Simulation summary

vdW-DF3-opt2 predicts that Mg2ZnO3 (P-3m1, No. 164) has a magnetic moment of 0.00 μB per atom. r2SCANh gives ilmenite NaBiO3 (R-3, No. 148) a calculated smallest valence-to-conduction band separation at the same k-point of 2.69 eV, a calculated SOC-corrected band gap of 2.61 eV, a theoretical density of 6.57 g/cm³ and a signed distance to the hull of all other phases (positive above) of -12 meV atom⁻¹. When NaBiO3 (R-3) is measured, the band gap is 2.62 eV and the density is 6.5 g/cm³ (given as relative density). r2SCAN meta-GGA predicts that LiGe2N3 (Cmc2_1, No. 36) has a volume of 11.1 Å3/atom. r2SCAN meta-GGA predicts that MgB2O4 (C2/c, No. 15) has a theoretical density of 3.34 g/cm³, a signed distance to the hull of all other phases (positive above) of 41 meV atom⁻¹ and an atomization energy per atom of 6.33 eV/atom. Boltzmann equation in r2SCAN+rVV10 predicts that CaZnSn2As4 (I-4) has a ratio of coherence conductivity κ_c to total lattice thermal conductivity κ_L at 300 K (BTE with the r2SCAN functional) of 8.77 %, a r2SCAN Boltzmann-transport lattice thermal conductivity anisotropy (highest/lowest direction) at 300 K of 1.15, a r2SCAN BTE phonon thermal conductivity κ_ph in the direction of poorest heat conduction at 300 K of 1.45 W/(m·K), an average relative linewidth ⟨Γ/ω⟩ at 300 K from the r2SCAN phonon Boltzmann equation of 2.67 % and a r²SCAN+rVV10 κ_l,avg at T = 300 K of 1.59 W/(m·K). r2SCAN meta-GGA predicts that kesterite Cu2BeSnS4 has an elastic shear modulus of 38 GPa and a modulus of elasticity of 98 GPa. r2SCAN meta-GGA gives AgCd2AlS4 (0 1 0) (Cm, No. 8) an E_vac − E_VBM of 5.91 eV. HSE06 hybrid DFT predicts that Sr3As4 (Fdd2, No. 43) has a calculated VBM–CBM gap of 1.14 eV. r2SCAN meta-GGA gives the (100) surface of Cs2Mg2W3O12 (P213) a γ_surf of 0.49 J m-2. r2SCAN meta-GGA predicts that A15 Ta3Sn (2 2 1) has a work function φ of 4.05 eV. r2SCAN meta-GGA predicts that FeNiAl5 (1 0 0) (Amm2, No. 38) (NSP calculation) has a γ_surf of 1.46 J m-2. Meep, on r2SCAN+rVV10 predicts that laitakarite (Bi4Se3) has an ER of the wire-grid polarizer (WGP) at 193 nm of 4.2 dB and a WGP transmittance at 193 nm of 18 %.